Calculated properties

RbK₂Ni₂F₇ (I4/mmm) / r2SCAN+U / electron density-of-states effective mass: 8.2 m_0 / 300 K effective density of conduction-band states NC: 5.9e+20 cm⁻³ / E(next same-spin CB) − E(lowest CB): 0.00 eV / hole eff. mass: 35 m_0 / density of states effective mass of holes: 27 m_0 / effective valence band density of states (300 K): 3.6e+21 cm⁻³
NiRh3 (Pmmm) / DFT (r2SCAN) / reflectivity for light of wavelength 450 nm: 75 % / reflectivity for light of wavelength 550 nm: 79 % / reflectivity for light of wavelength 633 nm: 81 % / reflectivity for light of wavelength 650 nm: 81 %
RbBrCl6 (C2/m) / r2SCAN+rVV10 / energy spacing of the two uppermost valence bands: 0.00 eV
Co₃Ge (Fm-3m) / DFT (r2SCAN) / μ0M: 1.15 T / P(EF): -54 %